According to Buckingham (force field), the (001) bronze-phase O₂Ti surface (6.3 Å film) has an E_surf of 1.04 J/m^2. Experimentally, O2Ti (rutile, P42/mnm) has a mean surface energy of 2.2 J/m² (surface enthalpy).

At the PBE+D3 level, the (110) rock-salt OZn surface (7.7 Å film) (remark: doubtful: it includes the strain energy of another functional's geometry) shows an E_surf of 1.83 J/m^2.

According to GGA-PBE, the (110) Mn₂SiV surface in No. 225 (7.9 Å film) (remark: doubtful: it includes the strain energy of another functional's geometry) has an E_surf of 2.65 J/m^2.

At the GGA-PBE level, the (100) In₂S₂Se surface in No. 5 (9.9 Å film) shows an E_surf of 0.25 J/m^2.

According to GGA-PBEsol, the (112̄0) GaInO₃ surface in No. 161 (7.9 Å film) has an E_surf of 1.27 J/m^2.

At the PET-OMat-S (machine-learned potential) level, the (112̄0) ordered Hf₀.₅Zr₀.₅N surface in No. 187 (6.3 Å film) shows an E_surf of 1.89 J/m^2.

According to GGA-PBEsol, the (100) Co₂Sb surface in No. 129 (3.7 Å film) has an E_surf of 1.38 J/m^2.

At the GGA-PBE level, the (10-10) surface of LiAuSn in P63/mmc (8.2 Å film) shows an E_surf of 0.87 J/m^2.

According to GGA-PBE, the (010) AgK₂S₄Ta surface in No. 70 (16.9 Å film) has an E_surf of 0.19 J/m^2.

According to GGA-PBE, the (010) surface of CoAgAs4 in P21/c (9.0 Å film) has an E_surf of 0.50 J/m^2.

At the GGA-PBEsol level, the (110) Hf₂NiRu surface in No. 123 (6.7 Å film) shows an E_surf of 2.03 J/m^2.

At the GGA-PBEsol level, the (10-10) surface of PtCrSb2 in P-3m1 (14.3 Å film) shows an E_surf of 0.83 J/m^2.

At the GGA-PBE level, the (111) Ag₃Pd surface in No. 221 (4.7 Å film) shows an E_surf of 0.90 J/m^2.

According to PET-OMat-S (machine-learned potential), the (112̄0) HfMoN₂ surface in No. 187 (4.4 Å film) has an E_surf of 1.85 J/m^2.

At the rSCAN level, the (100) AuIn₄ surface in No. 12 (9.1 Å film) (remark: doubtful: it includes the strain energy of another functional's geometry) shows an E_surf of 0.41 J/m^2.

According to PET-OMat-S (machine-learned potential), the (112̄0) ordered AlP₀.₅As₀.₅ surface in No. 160 (15.8 Å film) has an E_surf of 0.76 J/m^2.